diamond cubic Si, substitutional Se impurity neighboring a Ni interstitial defect (Se<sub>Si</sub>–Ni<sub>i</sub>), charge +1, spin 1/2, about Cs symmetry, nucleus: Ni with 5 Si at 2.31 to 2.41 Å and 1 Se at 2.43 Å, part of the defect, 4.6 Å from the atom with the most spin
functional: HSE06
remark: transition-metal guests' couplings missed their lab check; probably depends on the cell's size
smallest-magnitude principal value of the ⁶¹Ni hyperfine tensor: -151 MHz
nickel-61 hyperfine interaction tensor eigenvalue of second-largest magnitude: -160 MHz
⁶¹Ni A-tensor principal value of greatest magnitude: -163 MHz
core-polarization component of the isotropic ⁶¹Ni HFCC: 1.21 MHz